Computed values

Within DFT-HSE06, MnTiF6 (Fm-3m) is found to have a net magnetic moment of 0.62 μB/atom.

BaCa2Zn2Ga2 (R-3m) was studied in DFT-r2SCAN, where its density of states within about 0.4 eV of the Fermi level equals 0.434 states/eV per atom.

Within DFT (LDA), a sheet of CuAs2Se (P3m1) (2 layers) (remark: doubtful) is found to have a work function of 4.55 eV.

Within PBEsol+D3(BJ), a 2D slab of calcium hydride iodide (P4/nmm) (3 layers) is found to have an electron affinity of 2.96 eV.

a (101)-oriented FeAuZn surface (P4/nmm) (11.3 Å film) was studied in PBEsol+DMFT, where its largest lasting moment of a d shell in the paramagnet equals 2.644 μB and its largest instantaneous moment of a d shell equals 2.793 μB.

Within DFT-HSE06, a (010)-oriented Ca2PtAu surface (Amm2) (5.8 Å film) is found to have a work function of 3.05 eV.

Within WC, neutral O_i in ordered In0.875Al0.125P (Fmm2) (32-atom cell) is found to have a theoretical widest gap near the Fermi level of 0.797 eV and a theoretical gap between filled and empty levels of 0.797 eV.

Within SOGGA, a (110)-oriented Heusler NbCo2Al surface (4.2 Å film) is found to have a net magnetic moment of 0.00 μB/atom.

Experiment gives LaAlO3 (phase not stated) a band gap of 5.8 eV. LaAlO3 (P21/m) was studied in DFT-r2SCAN, where its theoretical band gap equals 4.79 eV.

Within PBEsol+SOC, a (100)-oriented YbCr2Si2 surface (I4/mmm) (7.4 Å film) (remark: doubtful) is found to have a work function of 4.16 eV.

Within DFT-PBEsol, a (101)-oriented Rh5Ni4 surface (I4/mmm) (13.2 Å film) is found to have a surface energy of 2.58 J/m2.

Within vdW-DF-C09, a (100)-oriented Cu5In surface (Cmmm) (5.7 Å film) (remark: doubtful: it includes the strain energy of another functional's geometry) is found to have a surface energy of 1.82 J/m2.

Within DFT-HSE06, a (001)-oriented dilithium oxide surface (P42/mnm) (12.2 Å film) is found to have a mean distance to the nearest neighbour of 1.839 Å, a distance between the film's outermost nuclei of 10.53 Å and a shortest distance between two atoms of 1.741 Å.

Br substituting for Se (site 3 of 3) in Ga4Se3S (Pmc21) (1 in 12) was studied in rVV10, where its substitution energy equals 0.64 eV.

Sn_Bi in ordered Cs0.5K0.5PbBi (Cm) (1 in 12) was studied in vdW-DF-cx (remark: doubtful: it includes the strain energy of another functional's geometry), where its substitution energy equals 0.05 eV.

Within DFT-PBEsol, a (010)-oriented Ti4Ni2P3 surface (Amm2) (16.1 Å film) is found to have a surface energy of 2.40 J/m2.

Within DFT-PBEsol, a (11-20) thin film of KBaBi (about 12 Å thick, with Rb for the outermost K) is found to have a work function of 2.55 eV.

The (11-20) surface of BaCo2F6 (P-31m) (5.3 Å film) was studied in DFT-PBEsol, where its surface energy equals 0.39 J/m2.

a (100)-oriented AlBiO4 surface (Cmmm) (9.7 Å film) was studied in DFT-HSE06 (remark: doubtful), where its work function equals 7.58 eV.

a (11-20)-oriented Al2C surface (P-3m1) (4.6 Å film) was studied in DFT (LDA) (remark: doubtful: it includes the strain energy of another functional's geometry), where its surface energy equals 2.19 J/m2.

Within r2SCAN-L, Hf2Ta2Se7Te (Pm) is found to have a density of states within about 0.4 eV of the Fermi level of 0.376 states/eV per atom.

Lu substituting for Sc (site 1 of 3) in Sc3Zr (C2/m) (1 in 24) was studied in DFT-HSE06, where its density of states within about 0.4 eV of the Fermi level equals 1.210 states/eV per atom.

Neutral Zn_Rh in RhZn7 (Fm-3m) (32-atom cell) was studied in OFR2, where its density of states within about 0.4 eV of the Fermi level equals 0.281 states/eV per atom.

Within DFT-PBEsol, Hg2GePbP4 (I-4) is found to have an elastic constant C44 of 40.30 GPa, a Poisson's ratio (Hill average) of 0.302, a longitudinal speed of sound in a polycrystal of 3.924 km/s, a transverse speed of sound in a polycrystal of 2.088 km/s and an elastic Debye temperature of 239.6 K.

Within r2SCAN+rVV10, Ru3Ir (P63/mmc) is found to have a theoretical band gap of 0.00 eV.

A (001) thin film of ZrIr2Si (about 10 Å thick (on the ordered crystal's own axes)) was studied in DFT-HSE06, where its theoretical band gap equals 0.00 eV.

Neutral Pt_Ni (next to 4 Co and 8 Ni) in CoPtNi6 (P4/mmm) (32-atom cell) was studied in DFT-r2SCAN, where its density of states within about 0.4 eV of the Fermi level equals 1.083 states/eV per atom, its spin polarisation near the Fermi level equals -71.18 %, its net spin moment of the cell equals 26.46 μB and its largest spin moment on one atom equals 2.018 μB.

a (010)-oriented cobalt monosilicide surface (P21/c) (8.7 Å film) was studied in WC, where its theoretical band gap equals 0.00 eV.

Neutral Sn_Si (next to 2 C and 2 Ge) in ordered Sn0.5Si3.5Ge3C (Imm2) (32-atom cell, from the pure elements) was studied in DFT-PBEsol, where its formation energy equals -0.64 eV.

CsCaSbBr6 (P312) was studied in optB88-vdW, where its theoretical smallest direct gap equals 3.130 eV.

Nb_Ti in TiTaCr4 (F-43m) (1 in 4) was studied in DFT (LDA), where its substitution energy equals 0.38 eV.

Within DFT-PBEsol, a (001)-oriented Ac2Cu2O5 surface (C2/m) (9.8 Å film) is found to have a work function of 2.57 eV.